First-principles data

crystal & case & method & remark & ε(+1/0) − E_VBM, Si0.75Ge0.25 [eV] \\
\hline
an O vacancy with added F near the interface of SiO2 on Si0.75Ge0.25(001) strained to Si & 5.6 Å into the amorphous SiO2 from interface 1 & r²SCAN & one site in one model; the same calculation in HSE06 missed its lab check & 0.48 \\